Simulation summary

Ge2W (space group I4/mmm, No. 139), neutral germanium vacancy, 27-atom cell by DFT-LDA => density of states within about 0.4 eV of the Fermi level 0.375 states/eV per atom
Mo3NbSe8 (space group Pmm2, No. 25), tellurium at the selenium position (site 3 of 4), 1 in 16 by r2SCAN+rVV10 (remark: doubtful) => density of states within about 0.4 eV of the Fermi level 0.245 states/eV per atom
As2Nb3P2Ta (space group Pmm2, No. 25), silicon at the arsenic position (next to 4 Nb and 2 Ta), 25% Si by DFT (PBE) (remark: doubtful) => density of states within about 0.4 eV of the Fermi level 0.363 states/eV per atom
O4PTi (space group Cmcm, No. 63), germanium at the phosphorus position, 25% Ge by SCAN => density of states within about 0.4 eV of the Fermi level 0.158 states/eV per atom
MnP-type PdSi (space group Pnma, No. 62) by r2SCAN meta-GGA => density of states within about 0.4 eV of the Fermi level 0.263 states/eV per atom
sudovikovite (PtSe2) by GFN1-xTB (tight binding) => density of states within about 0.4 eV of the Fermi level 0.327 states/eV per atom
CGaNb2 (space group P63/mmc, No. 194) by DFT (PBE) => density of states within about 0.4 eV of the Fermi level 0.385 states/eV per atom
GaInPSb (space group R3m, No. 160), titanium at the gallium position, 1 in 7 by r2SCAN meta-GGA => density of states within about 0.4 eV of the Fermi level 0.253 states/eV per atom
InAlTe2 (space group R-3m), neutral Al-on-Te antisite, 28-atom cell by DFT (PBE) => density of states within about 0.4 eV of the Fermi level 0.248 states/eV per atom
C3Nb2Ta (space group P2/m, No. 10), neutral hydrogen interstitial, 24-atom cell by DFT (PBE) => density of states within about 0.4 eV of the Fermi level 0.307 states/eV per atom
layered perovskite Sr2RuO4 (space group I4/mmm) by PBEsol+U => density of states within about 0.4 eV of the Fermi level 0.488 states/eV per atom
hercynite (Al2FeO4), neutral lithium interstitial, 28-atom cell by r2SCAN meta-GGA (remark: doubtful) => density of states within about 0.4 eV of the Fermi level 0.183 states/eV per atom, spin polarisation near the Fermi level -4.31 %